Simulation summary

FePt2Ni (space group P4/mmm), +1% biaxial strain in the (001) plane, other dimensions held; PBEsol; density of states within about 0.2 eV of the Fermi level 0.882 states/eV per atom; mean Fermi velocity 3.236 10⁵ m/s; spin polarisation near the Fermi level -55.56 %; largest spin moment on one atom 3.199 μB; energy relative to the unstrained cell 4.491 meV/atom; mean in-plane stress, positive in tension 5.265 GPa
AgIrCuAl3 (space group P2/m); PBEsol; density of states within about 0.2 eV of the Fermi level 0.364 states/eV per atom; shear modulus (Hill average) 57.69 GPa; Young's modulus (Hill average) 149.6 GPa; Drude plasma energy (mean over directions) 6.027 eV; resistivity times mean free path, ρλ (mean over directions) 11.87 10⁻¹⁶ Ω m²; Poisson's ratio (Hill average) 0.297
Ir2PdAl3 (space group P4/mmm), on the lattice of Ir2PdGa3; HSE06; density of states within about 0.2 eV of the Fermi level 0.148 states/eV per atom
Y$_2$AsTe (space group R$\bar{3}$m), at the lattice parameters of Sc$_2$AsTe; OFR2; density of states within about 0.2 eV of the Fermi level 0.317 states/eV per atom; mean Fermi velocity 7.218 10⁵ m/s
V$_3$S$_2$ (space group I4/mmm), under 1.5 GPa; HSE12s; density of states within about 0.2 eV of the Fermi level 0.589 states/eV per atom
HfTiNi$_2$Ge$_4$ (space group P4mm), under 10 GPa; PBEsol; density of states within about 0.2 eV of the Fermi level 0.640 states/eV per atom
Fe$_2$Ga$_2$S$_5$ (space group P$\bar{3}$m1), -1.2% [11$\bar{2}$0] uniaxial strain; r2SCAN (remark: not the ground state; doubtful: the run may have ended in a false, metastable or unconverged electronic or spin state); density of states within about 0.2 eV of the Fermi level 0.559 states/eV per atom; spin polarisation near the Fermi level -99.63 %
MgHfCoGa (space group F$\bar{4}$3m), at the lattice parameters of MgHfRhGa; revTPSS; density of states within about 0.2 eV of the Fermi level 0.603 states/eV per atom; mean Fermi velocity 3.412 10⁵ m/s; spin polarisation near the Fermi level -44.47 %; largest spin moment on one atom 1.067 μB
Hf$_3$ZrC$_4$ (space group I4/mmm); PBEsol; density of states within about 0.2 eV of the Fermi level 0.141 states/eV per atom
BaPdSi3 (space group I4mm); r2SCAN; density of states within about 0.2 eV of the Fermi level 0.366 states/eV per atom; Drude plasma energy (mean over directions) 4.970 eV; Drude plasma energy (in the basal plane) 5.503 eV; Drude plasma energy (along c) 3.679 eV; resistivity times mean free path, ρλ (mean over directions) 15.61 10⁻¹⁶ Ω m²; resistivity times mean free path, ρλ (in the basal plane) 13.31 10⁻¹⁶ Ω m²
NbCoNiAl (space group F$\bar{4}$3m), under 3 GPa; optB86b-vdW; density of states within about 0.2 eV of the Fermi level 1.012 states/eV per atom; mean Fermi velocity 2.091 10⁵ m/s; spin polarisation near the Fermi level -20.68 %; largest spin moment on one atom 0.466 μB
Ca2Cu2AsSb (space group P-6m2), +2.4% biaxial strain in the (10-10) plane; LDA; density of states within about 0.2 eV of the Fermi level 0.182 states/eV per atom; energy relative to the unstrained cell 9.131 meV/atom; mean in-plane stress, positive in tension 2.797 GPa